* O-deficient site (V_O) with added F close to the a-Al2O3/a-In3GaZn2O8 interface, 1.3 Å into the amorphous Al2O3 from interface 1: r²SCAN (remark: one site in one model; shallow levels aren't counted) stable charge state q for any EF in the a-In3GaZn2O8 gap 1 e
* an O vacancy near the interface of amorphous HfO2 on amorphous In3GaZn2O8, 0.1 Å into the amorphous HfO2 from interface 2, at a site bonded to 2 Hf + 1 Zn: TASK (remark: one site in one model; shallow levels aren't counted; a nearby site is lower; a lower state of another sort isn't counted; a lower structure may be missing) stable charge state q for any EF in the a-In3GaZn2O8 gap 2 e